DFT results

With PBEsol, we obtain for the band of the rock of CH3 bonded to Ga (the lower in wavenumber of 2 such; 2 modes per cell) at the reacting site after the step Hf-O-H* + GaMe3 → Hf-O-GaMe2* + CH4 (earlier: HfCl4 binds at O-H and loses Cl as HCl, then H2O replaces the grafted group's Cl with OH, releasing HCl (three times)) on hydroxylated α-cristobalite SiO<sub>2</sub>(101) (single silanols, 4.9 OH/nm²) (cell area 1.6 nm²) (remark: not checked against measurements; the product may have lower forms) an IR intensity per cell from the dynamic dipole normal to the surface of 32 km/mol.